Simulation summary

Crystal, Case, measured, Theory, Remark, Result
In4Sn3O12 (100) (P-1)/CaCO3 (21-34) (R-3c) interface, -, -, r2SCAN+rVV10, -, W_sep 1.35 J/m2; d_min (film–substrate) 2.21 Å; interface dipole Δ 0.57 eV
CaSO4 (010) (Cmcm) on Ca2ZnN2 (001) (I4/mmm), -, -, r2SCAN+rVV10 with HSE06 band edges, -, valence band discontinuity ΔEv (positive if higher in CaSO4) -5.23 eV; conduction band discontinuity ΔEc (positive if higher in CaSO4) 1.39 eV
AlInAs2 (112) (P-4m2) [zincblende (110)] on ScVO4 (101) (I41/amd), -, -, r2SCAN+rVV10 with HSE06 band edges, -, valence band discontinuity ΔEv (positive if higher in AlInAs2) 3.50 eV; conduction band discontinuity ΔEc (positive if higher in AlInAs2) 0.76 eV
Co(0001) on Y2O3(110) (bixbyite structure), -, -, r2SCAN+rVV10, this method failed a lab check: a work of adhesion's change between two substrates, W_sep 1.30 J/m2; work of adhesion (capped at twice the metal surface energy) 1.30 J/m2; wetting angle θ 119 °
CaCN2 (01-12) (R-3m) on YCrO3 (100) (Pnma), -, -, r2SCAN+rVV10 with HSE06 band edges, -, valence band discontinuity ΔEv (positive if higher in CaCN2) 0.56 eV; conduction band discontinuity ΔEc (positive if higher in CaCN2) 0.98 eV
"ScSi on Si(110), with segregated La", -, -, r2SCAN with HSE06 band edges, this method failed its lab check, ΦBn 0.43 eV; ΦBp 0.69 eV
Mo (110) (Im-3m)/AlSb (110) (F-43m) interface, -, -, r2SCAN+rVV10, this method failed a lab check: work of separation, W_sep 2.47 J/m2
NiAl (110) coating on MgF2 (110) (rutile structure), -, -, r2SCAN+rVV10, this method failed a lab check: a work of adhesion's change between two substrates, W_sep 0.50 J/m2; work of adhesion (capped at twice the metal surface energy) 0.50 J/m2; wetting angle θ 138 °
InAlN (12.5% In)/GaN interface on AlN(0001), -, -, HSE06 + SOC, this method failed a lab check: barrier for holes, valence band discontinuity ΔEv (positive if higher in In0.125Al0.875N) -0.557 eV
"LuSi contact to Si (110), with interfacial Sb", -, -, r2SCAN with HSE06 band edges, this method failed its lab check, ΦBn 0.29 eV; ΦBp 0.83 eV
Rh (001) coating on SrMoO4 (001) (scheelite structure), -, -, r2SCAN+rVV10 with HSE06 band edges, -, ΦBn 1.35 eV
monolayer BiOCl on Ni(100), -, -, r2SCAN+rVV10 with HSE06 band edges, "this method failed a lab check: a barrier's change between two contacts, against spectra", ΦBp 3.851 eV
PdCoO2 (0001) (R-3m)/ZrO2 (210) (Pca21) interface, -, -, r2SCAN+rVV10, -, d_min (film–substrate) 1.93 Å; interface dipole Δ 0.39 eV
ThRh3 (110) (Pm-3m)/LiZnN (110) (F-43m) interface, -, -, r2SCAN+rVV10, this method failed a lab check: work of separation, W_sep 2.51 J/m2
GeSb2Te4 (0001) (R-3m)/RbAlF4 (001) (P4/mbm) interface, -, -, r2SCAN+rVV10, -, W_sep 0.14 J/m2; d_min (film–substrate) 3.81 Å; interface dipole Δ 0.19 eV
HfOs contact to AlN (0001), -, -, r2SCAN, -, interfacial energy 2.55 J/m2
Pt contact to 4H-SiC (0001), -, "Pt on SiC (4H): Schottky barrier for electrons = 1.31 eV (6e+15 carriers per cm³, n-type, I-V)", r2SCAN with HSE06 band edges, this method failed its lab check, ΦBn 1.90 eV; ΦBp 1.24 eV
R-3c AlF3(01-12) on I-42m Zr3GeO8(001), -, -, r2SCAN+rVV10, -, W_sep 1.39 J/m2; d_min (film–substrate) 1.90 Å; interface dipole Δ 2.95 eV
VRh on H-terminated diamond(110), -, -, r2SCAN with HSE06 band edges, this method failed its lab check, ΦBn 4.77 eV; ΦBp 0.53 eV
a-Al0.9Sn0.1O1.55/GaN gate stack, -, -, dielectric-dependent PBE0, a learned potential made the glass, calculated energy gap of the insulator 6.033 eV
RbLuSe2 (10-11) (R-3m)/ScAlN2 (010) (Pmc21) [wurtzite (10-10)] interface, -, -, r2SCAN+rVV10, -, W_sep 0.67 J/m2; d_min (film–substrate) 2.83 Å; interface dipole Δ -1.33 eV
MgPdF6 (01-12) (R-3)/RuAl2 (001) (Fddd) interface, -, -, r2SCAN+rVV10, -, W_sep 4.82 J/m2; d_min (film–substrate) 1.70 Å; interface dipole Δ 3.49 eV
R-3 CaSnF6(01-12) on P21/c Ba2TiO4(001), -, -, r2SCAN+rVV10, -, W_sep 0.59 J/m2; d_min (film–substrate) 2.21 Å; interface dipole Δ 1.76 eV
aluminum replacing silicon at the interface between CoSi2(110) and Si(110), impurity sheet density 1.59×10¹⁴ cm⁻², -, r2SCAN, the contact is strongly strained; the reference site may not be converged; an idealized interface; this method failed its lab check, E(impurity at interface) − E(impurity in bulk Si) -1.24 eV; energy to transfer the dopant from the CoSi2 interior to the interface -0.32 eV; dopant energy difference (CoSi2 interior minus Si interior) -0.91 eV